Calculated properties

According to MACE-MPA-0 (machine-learned potential), Ti2TaV3C4 in P-3m1 (remark: doubtful: the cell is unstable against strain in DFT) has a C11 of 355.1 GPa, a C12 of 96.38 GPa, a C13 of 83.10 GPa, a C33 of 382.6 GPa and a C44 of -248.4 GPa.
According to PET-OMat-S (machine-learned potential), tetragonal FeSc2Si2 in P4/mbm has a C11 of 111.8 GPa, a C12 of 166.7 GPa, a C13 of 83.46 GPa, a C33 of 188.4 GPa and a C44 of 96.41 GPa.
According to GGA-PBEsol, tetragonal Y2BiN2 in I4/mmm (remark: doubtful: the cell is unstable against strain in DFT) has a C11 of 25.55 GPa, a C12 of 65.71 GPa, a C13 of 35.37 GPa, a C33 of 18.96 GPa and a C44 of 10.00 GPa.
According to PET-OMat-S (machine-learned potential), cubic TiIr2Ga in Fm-3m (remark: doubtful: the cell is unstable against strain in DFT) has a C11 of -21.72 GPa, a C12 of 325.9 GPa and a C44 of 86.96 GPa.